Simulation summary

trigonal BAl₂Sb₂As (space group P3m1, #156)
functional: r²SCAN+SOC
remark: doubtful: it includes the strain energy of another functional's geometry
formation energy: 0.2 eV atom⁻¹

Zr2PtNiSi2 (space group R3m)
functional: PET-OMat-S (machine-learned potential)
remark: without LO-TO splitting
highest optical phonon frequency at Γ: 308 cm-1

AlB4Sb3P2 (space group Fmm2)
functional: HSE06
calculated band gap E_g: 0.0 eV

BaTi2SnO6 (space group P4/mmm)
functional: HSE06
calculated direct band gap: 2.594 eV

C24H16 (space group P21), at 2 GPa
functional: CHGNet 0.3.0+D3(BJ) (machine-learned potential)
remark: doubtful: it relaxed to a cell whose proportions differ from the given one's by over 8%
min. optical phonon freq. at Γ (imag. as negative): 16.84 cm-1

orthorhombic Al₄Cu₂Co (space group Cmmm, #65)
functional: PET-OMat-S (machine-learned potential)
formation energy: -0.3 eV atom⁻¹

HfW4Si3C8 (space group P3m1)
functional: r²SCAN
a-axis length: 3.165 Å
unit-cell parameter c: 22.62 Å
crystallographic density D_x: 9.260 g/cc
nearest-neighbor distance averaged over all atoms: 1.960 Å

monoclinic ordered Al₀.₆₂₅Ga₀.₃₇₅Sb₀.₅As₀.₅ (space group Cm, #8)
functional: PBEsol
remark: doubtful: the gap is so narrow that the bands may be crossed or inverted
calculated band gap E_g: 0.1 eV

monoclinic Sc₂C₂N₄O (space group C2/c, #15)
functional: r²SCAN
calculated band gap E_g: 3.1 eV

monoclinic AuCl₃ (space group P2₁/c, #14), applied [001]–[010] shear of +1.5%
functional: GW (G0W0@r²SCAN)
calculated band gap E_g: 3.1 eV

C4Br4S3 (space group P-1), -1.5% biaxial strain in the (010) plane
functional: HSE06+D3
V/N: 25 Å^3/atom

trigonal ReLi₂I₆ (space group P3̄1m, #162)
functional: PBEsol+SOC
remark: not the ground state
net magnetization: 0.3 Bohr magnetons per atom